Calculated properties

| crystal | system | method | electron affinity [eV] |
|---|---|---|---|
| PbO | atomically thin sheet, constrained to the SnO lattice | PBE | 1.82 |